According to DFT (PBEsol), rutile TiO2 with 2 Al for Ti and 1 O vacancy in 16 formula units (lowest arrangement found, (110) film at -2% biaxial strain, space group Fmm2, the ideal rutile cell's axes a ≤ b, single domain at 0 K and fixed strain) (remark: the same calculation in r2SCAN+rVV10 missed its lab check; the rutile cell can't hold a distortion that may lower it; for one orientation of the dopants; undoped rutile TiO2 comes out much too soft) has a ΔD/(ε_0 ΔE) normal to the film between E = ±1 MV/cm of 37.8, a field-induced polarization perpendicular to the film at 1 MV/cm, for the stiffer field polarity of 2.87 μC/cm2 and an out-of-plane energy storage density at 1 MV/cm (stiffer polarity) of 1.39 J/cm³.
According to r2SCAN+rVV10 with PBEsol's Born charges and ε∞, perovskite SrTiO3 with 1 Sc for Ti and 1 Ta for Ti in 8 formula units (lowest arrangement found, stress-free, space group P1, pseudocubic axes a ≤ b ≤ c, single domain at 0 K and fixed strain) (remark: this method missed its lab check; functionals give different space groups; seems to include a switch that may be irreversible; the cell is polar, so this may be a frozen ferroelectric's response; omits the quantum motion that keeps real SrTiO3 non-polar) has a large-signal permittivity along b over ±1 MV/cm of 161, an induced dipole moment per unit volume along b at 1 MV/cm (dielectrically stiffer sense) of 9.79 μC/cm2, a volumetric capacitive energy density at 1 MV cm⁻¹ along b, for the field sign giving the smaller induced polarization of 4.02 J/cm³, a P_ind along b at 1 MV/cm (softer field polarity) of 18.51 μC/cm2 and an ESD at 1 MV/cm along b (softer bias polarity) of 3.93 J/cm³.
According to DFT-LDA, SrTiO3 (perovskite, 4 f.u. cell, 1 Ba in place of Sr) ((110) film at +2% biaxial strain, space group Pm, pseudocubic axes a ≤ b, single domain at 0 K and fixed strain) (remark: the same calculation in r2SCAN+rVV10 missed its lab check; for one orientation of the dopants; seems to include a switch that may be irreversible; the cell is polar, so this may be a frozen ferroelectric's response; omits the quantum motion that keeps real SrTiO3 non-polar) has a ΔD/(ε_0 ΔE) normal to the film between E = ±1 MV/cm of 235, an induced polarization along the film normal at E = 1 MV/cm of 20.75 μC/cm2 and an electrostatic energy density stored at 1 MV/cm along the film normal of 7.91 J/cm³.
At the r2SCAN+rVV10 with PBEsol's Born charges and ε∞ level, a (001)-oriented SrTiO3/BaTiO3 perovskite superlattice (3 and 1 cation planes in turn, stress-free, space group Cm, pseudocubic axes a ≤ b, single domain at 0 K and fixed strain) (remark: this method missed its lab check; seems to include a switch that may be irreversible; the cell is polar, so this may be a frozen ferroelectric's response; its symmetry isn't settled; omits the quantum motion that keeps real SrTiO3 non-polar) shows an out-of-plane dielectric constant between fields of ±1 MV/cm of 268, a polarization induced by 1 MV/cm (normal to the layers, in the stiffer sense) of 7.93 μC/cm², an energy density stored at 1 MV/cm (normal to the layers, in the stiffer sense) of 3.47 J/cm³, a polarization induced by 1 MV/cm (normal to the layers, in the softer sense) of 39.43 μC/cm² and an energy density stored at 1 MV/cm (normal to the layers, in the softer sense) of 3.70 J/cm³.
At the DFT-LDA level, a (001)-oriented TiO2/SnO2 superlattice in the rutile structure (1 and 3 cation planes in turn, stress-free, space group Cmmm, the ideal rutile cell's axes a ≤ b, single domain at 0 K and fixed strain) (remark: the same calculation in r2SCAN+rVV10 missed its lab check; undoped rutile TiO2 comes out much too soft) shows an out-of-plane dielectric constant between fields of ±1 MV/cm of 18.6, a change in cross-plane polarization from 0 to 1 MV/cm of 1.56 μC/cm2 and a dielectric energy density under a field of 1 MV/cm applied normal to the layers of 0.78 J/cm³.
At the DFT-LDA level, a rutile TiO2 supercell (8 formula units) containing 1 oxygen vacancy and 1 Mg substituting for Ti (film orientation: (110), biaxial strain: -2%, space group: Cm, configuration: lowest in energy found, axes: ideal rutile with a ≤ b, conditions: single domain, 0 K, fixed strain) (remark: the same calculation in r2SCAN+rVV10 missed its lab check; for one orientation of the dopants; the cell is polar, so this may be a frozen ferroelectric's response; undoped rutile TiO2 comes out much too soft) shows a ΔD/(ε_0 ΔE) normal to the film between E = ±1 MV/cm of 70.9, a field-induced polarization perpendicular to the film at 1 MV/cm, for the stiffer field polarity of 5.45 μC/cm2 and an out-of-plane energy storage density at 1 MV/cm (stiffer polarity) of 2.64 J/cm³.
At the r2SCAN+rVV10 with PBEsol's Born charges and ε∞ level, rutile TiO2 with 1 Al for Ti and 1 interstitial H in 8 formula units (lowest arrangement found, (101) film clamped to the lattice of IrO2, space group P1, the ideal rutile cell's axes, single domain at 0 K and fixed strain) (remark: this method missed its lab check; for one orientation of the dopants; the cell is polar, so this may be a frozen ferroelectric's response; undoped rutile TiO2 comes out much too soft) shows a ΔD/(ε_0 ΔE) normal to the film between E = ±1 MV/cm of 124, a field-induced polarization perpendicular to the film at 1 MV/cm, for the stiffer field polarity of 9.50 μC/cm2 and an out-of-plane energy storage density at 1 MV/cm (stiffer polarity) of 4.57 J/cm³.
According to r2SCAN+rVV10 with PBEsol's Born charges and ε∞, a perovskite (SrHfO3)_8 cell with 1 Sr missing and Nb occupying 2 of the Hf positions (most stable configuration found, fully relaxed, P1 symmetry, pseudocubic a ≤ b ≤ c, clamped single-domain values at 0 K) (remark: not checked against measurements; the cell is polar, so this may be a frozen ferroelectric's response) has a large-signal permittivity along b over ±1 MV/cm of 42.6, an induced dipole moment per unit volume along b at 1 MV/cm (dielectrically stiffer sense) of 3.67 μC/cm2, a volumetric capacitive energy density at 1 MV cm⁻¹ along b, for the field sign giving the smaller induced polarization of 1.83 J/cm³, a P_ind along b at 1 MV/cm (softer field polarity) of 3.70 μC/cm2 and an ESD at 1 MV/cm along b (softer bias polarity) of 1.84 J/cm³.
According to DFT (PBEsol), rutile TiO2 codoped with 2 Ga_Ti and 2 Sb_Ti per 8 f.u. (lowest arrangement found, stress-free, space group Cmmm, the ideal rutile cell's axes a ≤ b, single domain at 0 K and fixed strain) (remark: the same calculation in r2SCAN+rVV10 missed its lab check; undoped rutile TiO2 comes out much too soft) has a c-axis relative permittivity between −1 and +1 MV/cm of 106, a ΔP_c at 1 MV/cm of 9.31 μC/cm2 and an energy-storage density W at E = 1 MV/cm (E ∥ c) of 4.37 J/cm³.
According to DFT (PBEsol), rutile TiO2 ((001) film at -3% biaxial strain, space group P42/mnm, the ideal rutile cell's axes a ≤ b, single domain at 0 K and fixed strain) (remark: the same calculation in r2SCAN+rVV10 missed its lab check; undoped rutile TiO2 comes out much too soft) has a ΔD/(ε_0 ΔE) normal to the film between E = ±1 MV/cm of 290, an induced polarization along the film normal at E = 1 MV/cm of 25.58 μC/cm2 and an electrostatic energy density stored at 1 MV/cm along the film normal of 11.35 J/cm³.
At the r2SCAN+rVV10 with PBEsol's Born charges and ε∞ level, Be-doped rock-salt MgO (8 Be replacing Mg in 16 formula units) (most stable configuration found, fully relaxed, P1 symmetry, pseudocubic a ≤ b ≤ c, clamped single-domain values at 0 K) (remark: not checked against measurements; the rock-salt cell is probably only metastable; the rock-salt cell is far from its ideal form; r2SCAN+rVV10 misses the rise in permittivity seen in real (Be,Mg)O films) shows a dielectric constant along a between fields of ±1 MV/cm of 11.6, a field-induced polarization along a at 1 MV/cm (stiffer sense) of 0.90 μC/cm2, an a-axis stored energy density U at 1 MV/cm for the stiffer polarity of 0.44 J/cm³, an a-axis polarisation induced by a field of 1 MV/cm in the more polarisable sense of 0.98 μC/cm2 and an energy-storage density W at E = 1 MV/cm (E ∥ a, softer sense) of 0.51 J/cm³.
According to DFT (PBEsol), Ca-doped anatase TiO2 with 1 Ca substituting for Ti and 1 oxygen vacancy per 8 formula units (energetically preferred among the configurations studied, no residual stress, space group No. 8 (Cm), a ≤ b (ideal anatase host axes), monodomain at 0 K with strain held fixed) (remark: the same calculation in r2SCAN+rVV10 missed its lab check; the anatase cell is probably only metastable; the cell is polar, so this may be a frozen ferroelectric's response) has a dielectric constant along a between fields of ±1 MV/cm of 65.4, an electric-field-induced polarisation in the a direction at 1 MV/cm of 5.70 μC/cm2 and a stored energy density ∫E dP from 0 to 1 MV/cm along a of 2.61 J/cm³.